Within r2SCAN, C on Si's site near the interface of nitrided SiO2 on the polar faces of 4H-SiC (5.8 Å into the 4H-SiC from interface 1, the Si face, (0001), of 4H-SiC against nitrided SiO2, at a site bonded to 4 C) (remark: one site in one model; one charge is only metastable; the same calculation in HSE06 missed its lab check) is found to have a +1/0 trap level above the valence band edge of 4H-SiC of -0.28 eV, a 0/-1 trap level above the valence band edge of 4H-SiC of 2.95 eV, a 0/-2 trap level above the valence band edge of 4H-SiC of 2.96 eV and a -1/-2 trap level above the valence band edge of 4H-SiC of 2.96 eV.